When ReWSe4 (P-6m2) is calculated with PBE+D3(BJ), the DOS near E_F (about ±0.2 eV) is 0.556 states/eV per atom, the spin polarisation in the vicinity of the Fermi level is 9.76 % and the maximum spin magnetic moment on a single atom is 0.282 Bohr magnetons.